## uncovered (111) face of iridium, surface Ir atom (bonded to 9 Ir, and to O of the adsorbate; level with the adsorbate-free surface's top heavy atom) beside intact adsorbed iPrOH, coverage 0.98 per nm²
PBEsol ΔSCF on r2SCAN+rVV10 geometries results
core-level Ir 4f7/2 binding energy (from the Fermi level, calibrated to one measured line): 60.65 eV
core-level Ir 4f7/2 binding-energy shift (relative to the substrate's own line): -0.16 eV